Simulation summary

Calculations on SrCdPF [P4/nmm, tetragonal] with PBE yield a computed Eg of 1.21 eV. Calculations on TaNbN2 [C2/m, monoclinic] ((001)-plane biaxial strain: +3%, cell clamped out of plane) with revPBE yield a computed Eg of 0.00 eV.